Simulation summary

## wurtzite AlN, Li at the Al position neighboring Si at the Al position (Li<sub>Al</sub>–Si<sub>Al</sub>), charge 0, spin 1/2, about C1 symmetry, nucleus: N with 3 Al at 1.88 to 1.89 Å and 1 Li at 2.36 Å, with the most spin
HSE results
isotropic part of the nitrogen-14 hyperfine tensor: 22.2 MHz
¹⁴N anisotropic hyperfine constant b (A∥ = a + 2b): 34.8 MHz
C<sub>Q</sub>(¹⁴N): 5.38 MHz
EFG asymmetry parameter η: 0.02
spin-up minus spin-down electron count in the atom's Voronoi cell: 0.744 electrons
atomic s spin population ρ<sub>s</sub> (PAW sphere): 0.017 electrons

## BN (space group F-43m), S on N's site next to interstitial H, charge +1, spin 1/2, about Cs symmetry, nucleus: N with 4 B at 1.53 to 1.57 Å, 3.6 Å from the atom with the most spin, mean of 2 alike
PBEsol on HSE06 geometries results
remark: this charge is never the stable one
isotropic part of the nitrogen-14 hyperfine tensor: 8.69 MHz
¹⁴N anisotropic hyperfine constant b (A∥ = a + 2b): 0.50 MHz
C<sub>Q</sub>(¹⁴N): -0.26 MHz
spin-up minus spin-down electron count in the atom's Voronoi cell: 0.010 electrons